Calculated properties

We ran r2SCAN+rVV10 on melt-quenched amorphous 82.7HfO2·12.6BaO·4.7Al2O3 (remark: a learned potential made the glass) and found that its harmonic heat capacity (500 K) is 0.335 J/(g K) and its harmonic heat capacity (600 K) is 0.346 J/(g K). We ran r2SCAN+rVV10 on melt-quenched amorphous 66.3ZrO2·14.3La2O3·19.4HfO2 (remark: a learned potential made the glass) and found that its harmonic heat capacity (500 K) is 0.439 J/(g K) and its harmonic heat capacity (600 K) is 0.452 J/(g K). We ran r2SCAN+rVV10 on melt-quenched amorphous 57.1TiO2·28.6HfO2·14.3La2O3 (remark: a learned potential made the glass) and found that its harmonic heat capacity (500 K) is 0.481 J/(g K) and its harmonic heat capacity (600 K) is 0.496 J/(g K). We ran r2SCAN on amorphous Co69B31 (remark: a learned potential made the glass) and found that its harmonic heat capacity (100 K) is 0.217 J/(g K), its harmonic heat capacity (150 K) is 0.320 J/(g K), its harmonic heat capacity (200 K) is 0.388 J/(g K), its harmonic heat capacity (250 K) is 0.434 J/(g K), its harmonic heat capacity (300 K) is 0.465 J/(g K) and its harmonic heat capacity (400 K) is 0.503 J/(g K). When amorphous Hf78W22 oxide is calculated with r2SCAN+rVV10 (remark: a learned potential made the glass), the harmonic heat capacity (500 K) is 0.330 J/(g K) and the harmonic heat capacity (600 K) is 0.342 J/(g K). We ran r2SCAN+rVV10 on melt-quenched amorphous As14Sb16Se70 (remark: a learned potential made the glass) and found that its harmonic heat capacity (500 K) is 0.288 J/(g K) and its harmonic heat capacity (600 K) is 0.289 J/(g K). When melt-quenched amorphous Hf0.36Al0.35Zr0.29O0.951N0.583 is calculated with r2SCAN+rVV10 (remark: a learned potential made the glass), the harmonic heat capacity (500 K) is 0.447 J/(g K) and the harmonic heat capacity (600 K) is 0.465 J/(g K). When a-Zr62Ni21Cu17 is calculated with r2SCAN (remark: a learned potential made the glass), the harmonic heat capacity (500 K) is 0.307 J/(g K) and the harmonic heat capacity (600 K) is 0.309 J/(g K).